[HSE06] alpha-TeO2 (space group P41212), Er on Te's site: d_min(Er–O), q = -1 = 2.17 Å, Er off-site displacement, q = -1 = 0.35 Å
[DD-RSH-CAM] HfSiO4 (space group I41/amd), Er on Si's site (remark: this charge state isn't settled): d_min(Er–O), q = +3 = 1.98 Å, Er off-site displacement, q = +3 = 1.54 Å, d_min(Er–O), q = +2 = 2.02 Å, Er off-site displacement, q = +2 = 1.39 Å, d_min(Er–O), q = +1 = 2.00 Å, Er off-site displacement, q = +1 = 0.63 Å